Compound; Space group; Case; Method; Remark; Result
diamond-cubic Ge; Fd-3m; P on Ge's site next to a vacancy of Ge, at the measured lattice, charge -1, atom: Ge with 1 P at 2.38 Å and 3 Ge at 2.45 to 2.48 Å, 2.4 Å from the defect; DFT (r2SCAN); the ground state's spin is unsure; "net Bader charge on Ge in the ground state 0.16 e; change in Ge Bader charge relative to the perfect crystal 0.16 e"
(100) surface of Si0.5Ge0.5 with each dimer capped by OH at silicon and H at germanium, the groups alternating sides along the row; -; "surface Ge atom (bonded to H and 2 Ge, and to In of the adsorbate; 1.3 Å below the adsorbate-free surface's top heavy atom) beside reacted InMe3 (split into C2H6In (on Ge and O) and CH3 (on Si)), adsorbed at a surface density of 0.82 × 10¹⁴ per cm²"; r2SCAN on r2SCAN+rVV10 geometries; "one random arrangement of the alloy; other products may be lower"; "Ge Bader charge (ground state) 0.08 e; Bader charge on Ge in the core-hole state, including the charge of the hole -0.12 e"